First-principles data

Formula; Space group; Case; Theory; Remark; Result
atomic C adsorbate/W(110) system; -; -; rev-vdW-DF2; this method missed its lab check; formation energy relative to CH4(g) and H2(g) 0.72 eV
bulk crystalline ZrF4; C2/c; etch reaction ZrF4(s) + 3 HCl(g) → ZrFCl3(g) + 3 HF(g); rev-vdW-DF2//r2SCAN+rVV10; only r2SCAN+rVV10 has a lab check's verdict; overall reaction energy per atom removed 2.57 eV
free-standing (110) slab of tetragonal (P42/nmc) ZrO2 with 6 cation layers; -; O exchanged for NH on both surfaces at 2 per 26 Å² each, indexed to lattice parameters 3.6, 3.6 and 5.2 Å; r2SCAN+rVV10; "the same calculation in HSE06 missed its lab check; it may have no barrier to the lower form; sensitive to the arrangement of H; only metastable; the k-mesh can miss a band edge"; ionisation potential from the bulk valence band maximum averaged over the two faces 6.19 eV
zinc-blende carborundum; -; Si-site Cd (CdSi), defect density 1e20 cm-3, +1 charge state, 3 unpaired spins, 300 K, BTE-RTA, electron-phonon scattering not included; r2SCAN + T-matrix and Boltzmann transport; "this method missed its lab check on dopants that give free carriers; the defect's scattering is probably a little low; leaves out scattering by the defect's spin or reorientation; may not be converged in the phonon mesh"; "phonon frequency at 50% cumulative lattice thermal conductivity 2.6 THz; phonon mean free path (MFP) at which cumulative κ reaches 50% of the total 600 nm"
NH2 adsorbed on a bare TiN(100) slab; -; molecular adsorbate, areal density 0.86 nm⁻²; r2SCAN+rVV10; this method missed its lab check; energy of adsorption, negative when adsorption is favorable -2.96 eV
amorphous-phase InGaZnO4; -; "O atom (neighbours Ga at 1.97 Å (which has 4 O), Ga at 1.99 Å (4 O), Ga at 2.02 Å (4 O), Zn at 2.20 Å (5 O); 2.43 Å from the defect) at an O vacancy (charge +2; the missing O was bonded to 1 Ga and 2 Zn; nearest metals Zn at 1.9 Å, Ga at 2.1 Å, Zn at 2.6 Å, Zn at 2.8 Å and Zn at 3.3 Å)"; DFT (r2SCAN); "not checked against measurements; a learned potential made the glass; without the cell's charged background, about 0.2 eV higher per unit of positive charge; with the core hole its sign may differ"; "O 1s XPS binding energy shift (initial-state approximation) referenced to the mean of all O sites in the defect-free film 0.94 eV; initial-state O 1s core-level binding energy shift relative to the same atom in the defect-free structure 1.05 eV"
O vacancy near the interface of SiO2 on Si-strained Si0.75Ge0.25(001); -; within non-crystalline SiO2, 1.8 Å from interface no. 1; HISS; "one site in one model; shallow levels aren't counted"; lowest-energy charge state over the entire Si0.75Ge0.25 bandgap 0.00 e
gas-phase dissociative ionization e⁻ + CuH(vtms) → CuH⁺ + SiMe3(vinyl) + 2 e⁻; -; vtms: vinyltrimethylsilane; PBE0-D3(BJ)//ωB97X-D3(BJ); not checked against measurements; reaction threshold energy from thermochemistry at 0 K 10.63 eV
amorphous SiO2 with 4.1 OH per nm²; -; reaction O-H* + SiCl4 → O-SiCl3* + HCl (first ligand exchange), 1.45 nm² cell; ωB97M-V//r2SCAN+rVV10 with a CCSD(T) cluster correction; "not checked against measurements; one patch of a glass that a learned potential made"; "energy of adsorption before reaction, with negative values for bound states -0.64 eV; overall reaction energy, from separated reactants to separated products -0.43 eV; reaction energy from separated reactants to adsorbed products, before desorption -0.72 eV; desorption energy of the gas-phase product 0.29 eV"
amorphous In-Ga-Zn oxide (In:Ga:Zn = 2:3:1); -; "Ga atom (bonded to 4 O; 3.98 Å from the defect) at an O vacancy holding one H (charge +1; as H on metal; the missing O was bonded to 2 In, 1 Ga and 1 Zn; nearest metals Ga at 1.8 Å, In at 2.1 Å, Zn at 2.5 Å, In at 2.5 Å and In at 3.6 Å)"; DFT (r2SCAN); "such values missed their lab check; a learned potential made the glass"; "C_Q(⁷¹Ga) 12.5 MHz; asymmetry η_Q of the quadrupole coupling tensor 0.46"
α-In2Se3-type In2S3 monolayer; -; at +4% biaxial strain, in a form with sixfold metals and the middle anion centred (AbCaB), on the polar form's lattice; HSE06 on r2SCAN+rVV10 geometries; not checked against measurements; energy relative to the polar phase 315.61 meV per 5-atom cell
single Co adatom on one layer of pseudomorphic Cu on Mo(110); -; -; r2SCAN+rVV10; the added element's arrangement is assumed; "adatom–Cu bond length (shortest) at the lowest-barrier diffusion transition state 2.29 Å; adatom z coordinate at the saddle point of the easiest hop, with the clean surface's topmost atom at z = 0 1.48 Å; Bader charge at the transition state of the lowest-barrier hop 0.10 e; adatom spin moment magnitude (Hirshfeld) at the lowest-barrier hopping saddle point 2.17 Bohr magnetons"
hexagonal cadmium(II) selenide; -; interstitial C atom (C_i); DD-RSH-CAM; "a lower state may be missing; a charge may not be stable; a further charge may be stable; this method missed its lab check"; highest stable defect charge state 4 e
LuNi2Al3; P6/mmm; r2SCAN structure; PBEsol + Boltzmann transport with a constant mean free path; "the same calculation in r2SCAN missed its lab check; the mean Hall coefficient's sign depends on the scattering that is assumed"; "low-field ordinary Hall constant at 295 K for a field applied along the a direction (positive if hole-like) 1.17 ×10⁻¹⁰ m³/C; low-field ordinary Hall coefficient R_H at 295 K for B ∥ c -9.57 ×10⁻¹⁰ m³/C; 295 K ordinary Hall coeff. (low field, avg. over directions, − for electrons, + for holes) -2.41 ×10⁻¹⁰ m³/C"
pristine Ru(0001); -; "tricarbonyl(trimethylenemethane)ruthenium adsorbed on a full inhibitor layer of pivalic acid (bound by tBuCOOH → C5H9O2* + ½ H2; 3.8 per nm²), simulation cell cross-section 1.57 nm²"; r2SCAN+rVV10; not checked against measurements; adsorption energy for molecular (undissociated) adsorption, negative if favorable -0.62 eV
hydroxylated monoclinic HfO2 (-111) facet with 2.3 terminal OH and 2.3 μ-OH groups per nm²; -; N atom (bonded to 2 C and Si, and to Hf of the surface) of intact adsorbed SiMe2(NMe2)2, adsorbed at a surface density of 0.76 × 10¹⁴ per cm²; HSE06 ΔSCF on r2SCAN+rVV10 geometries; not checked against measurements; N 1s binding energy shift relative to N bonded to 2 C and one Si in gas-phase SiMe2(NMe2)2 0.47 eV
anatase TiO2 with 2 W_Ti + 1 Ti vacancy per 8 f.u.; -; lowest-energy configuration found, zero stress, space group P2; r2SCAN+rVV10; not checked against measurements; "Ti effective coordination number 5.6; largest deviation of Ti from its ideal lattice site 0.17 Å; largest deviation of O from its ideal lattice site 0.33 Å"
gaseous SiMe(NCO); -; name: (isocyanato)(methyl)silicon; binary-encounter-Bethe (BEB) theory on Hartree-Fock orbitals with an ωB97M-V threshold; not checked against measurements; "total electron ionization (EI) cross-section maximum 10.1 Å²; E(σ_max) for electron-impact ionization 76 eV"
the aqueous half-reaction [MoF(OH)3(H2O)2] + H⁺ + e⁻ ⇌ [MoF(OH)2(H2O)3]; -; -; ωB97M-V/SMD//B3LYP-D4 with 12 explicit outer waters; the method's mean absolute error on like measurements is 0.19 V; standard reduction potential on the SHE scale 0.07 V
hydroxylated MgO(111) bearing 13.1 bridging OH groups per nm²; -; reaction OH* + EtSH → SEt* + H2O (surface group's replacement), periodic surface cell, 0.91 nm²; r2SCAN+rVV10; "not checked against measurements; the product isn't quite the equation's"; overall reaction energy, from separated reactants to separated products 0.82 eV
the aqueous equilibrium [CrF(H2O)5]²⁺ ⇌ [CrF(OH)(H2O)4]⁺ + H⁺; -; -; PBE0-D3(BJ)/SMD//B3LYP-D4 with 12 explicit outer waters; "the same calculation in ωB97M-V/SMD missed its lab check; the method's mean absolute error on like measurements is 2.2 log units"; acid dissociation constant (pKa) at 25 °C 1.9
Sc-doped rutile TiO2 with 2 Sc replacing Ti and 1 O vacancy per 8 formula units; -; min-energy config. found, (110) film, 0% biaxial strain, SG Imm2, ideal rutile axes, a ≤ b, monodomain, 0 K, const. strain; DFT (PBEsol); "the same calculation in r2SCAN+rVV10 missed its lab check; for one orientation of the dopants; undoped rutile TiO2 comes out much too soft"; "lowest principal static dielectric constant 19.2; intermediate principal static dielectric constant 41.3; largest principal component of the total (electronic + ionic) static dielectric tensor 59.4"
Ga-doped rutile TiO2 with 2 Ga replacing Ti and 1 O vacancy per 12 formula units; -; lowest arrangement found, stress-free, space group Pmm2, the ideal rutile cell's axes a ≤ b; DFT (LDA); "not checked against measurements; undoped rutile TiO2 comes out much too soft; includes local shifts around the defects"; "average polar displacement of Ti along a 0.007 Å; average polar displacement of Ti along b 0.007 Å; mean Ti polar displacement ⟨u_c⟩ 0.000 Å"
hydroxylated (0001) surface of α-Al2O3 with a bridging OH density of 15.3 nm⁻²; -; "Al atom (in C2H6Al; bonded to 2 C, and to 2 O of the surface) of the adsorbed product of the step O-H* + AlMe3 → O-AlMe2* + CH4, adsorbed at a surface density of 0.73 × 10¹⁴ per cm²"; HSE06 ΔSCF on r2SCAN+rVV10 geometries; "its lab check passed, but had no case like this; its calibration, in a metal, may not carry over; the product may have lower forms"; binding energy E_b of the aluminum 2p3/2 level with respect to the vacuum level of the surface without adsorbates (calibrated to one measured line) 76.78 eV
YAl3N4; Cm, No. 8; interstitial Ru atom (Ru_i), ordered alloy, under the most favorable growth conditions for the defect, Δμ_Ru = 0 eV relative to the elemental phase; r2SCAN with HSE06 band edges; "a lower state may be missing; an unsure finite-size correction; not checked against measurements"; "formation energy at the VBM for charge state +5 -2.21 eV; formation energy at the VBM for charge state +3 -1.47 eV"
Zr2Al; I4/mcm, No. 140; r2SCAN-optimized geometry; r2SCAN + Boltzmann transport with a constant mean free path; "this method missed its lab check; the bands' parts of the mean Hall coefficient nearly cancel, so unequal scattering could change even its sign"; "low-field ordinary Hall constant at 295 K for a field applied along the a direction (positive if hole-like) 0.619 ×10⁻¹⁰ m³/C; low-field ordinary Hall coefficient R_H at 295 K for B ∥ c 3.09 ×10⁻¹⁰ m³/C; 295 K ordinary Hall coeff. (low field, avg. over directions, − for electrons, + for holes) 1.44 ×10⁻¹⁰ m³/C"
HCO on the Al/Rh-terminated (110) surface of RhAl; -; -; r2SCAN+rVV10//rev-vdW-DF2; the same calculation in rev-vdW-DF2 missed its lab check; formation energy relative to CH4(g), H2O(g) and H2(g) 1.52 eV
gas-phase reaction HfCp2(NMe2)2 → HfCp2H(NMe2) + MeN=CH2; -; -; r2SCAN-D4//PBE0-D3(BJ); not checked against measurements; one-step enthalpy of the transition state relative to the reactants at 298 K 210.7 kJ/mol
diamond cubic Si; Fd-3m; S on Si's site, charge +1, spin 1/2, about C3v symmetry, nucleus: Si with 4 Si at 2.35 to 2.37 Å, 3.77 Å from the atom with the most spin, mean of 6 alike; hybrid DFT (HSE06); the isotropic part lacks core polarization; "²⁹Si A-tensor principal component of least magnitude -10.2 MHz; middle principal silicon-29 HFC value by magnitude -10.9 MHz; silicon-29 hyperfine interaction along the principal axis of strongest coupling -12.6 MHz"
a (001) superlattice of rock-salt MgO and CaO; -; 2 and 2 cation planes in turn, stress-free, space group P4/nmm, pseudocubic axes a ≤ b; DFT (PBEsol); the same calculation in r2SCAN+rVV10 missed its lab check; "wavenumber of the soft transverse optical phonon polarised along a 124 cm-1; b-axis soft-mode frequency 124 cm-1; soft TO mode frequency for E ∥ c 283 cm-1; fractional soft-mode contribution to ε_ion along a 0.89; fraction of the b-axis ionic permittivity due to the soft mode 0.89; proportion of the ionic dielectric response along c arising from the soft phonon 0.34"
TaN (tantalum(III) nitride); P-6m2, No. 187; freestanding [2-1-10]-oriented nanowire, 0.92 nm in diameter,, 18-atom Ta9N9 repeat unit, axial transport at 300 K, atomic-sphere projection; DFT (r2SCAN); "magnetic here, unlike the bulk, perhaps spuriously; functionals differ widely on its moments"; relative contribution of under-coordinated atoms to the ballistic conductance 78.0 %
reaction Sc(cyclo[C(CH2)CHCHCHCH])(MeCp)2* → Sc(MeCp)2* + cyclo[C(CH2)CHCHCHCH]* on Al/Sc-terminated Al3Sc(111); -; -; r2SCAN+rVV10//rev-vdW-DF2; "the same calculation in rev-vdW-DF2 missed its lab check; a bond is so stretched that an adsorbate may be little more than its pieces; the path may rise further; the path may not begin at the reactant's pose; only an estimate, as no saddle converged"; reaction barrier measured from the adsorbed reactant 0.39 eV